Calculated properties

We ran r2SCAN on HSE06 geometries on the P_{Ga} defect in zinc-blende gallium(III) arsenide (#216) (charge +1, spin 1/2, about C3v symmetry, nucleus: As with 4 Ga at 2.45 to 2.47 Å, 4.0 Å from the atom with the most spin, mean of 3 alike) and found that its C_Q(⁷⁵As) is 13.8 MHz and its Voronoi spin population of the atom is 0.007 electrons.